Simulation summary

YCd2In in P4/mmm by phonons alone in r2SCAN, at 300 K -> mean free path of electrons at 300 K in r2SCAN 6.6 nm
Zr2CBi in P63/mmc by phonons alone in r2SCAN, at 300 K -> mean free path of electrons at 300 K in r2SCAN 6.3 nm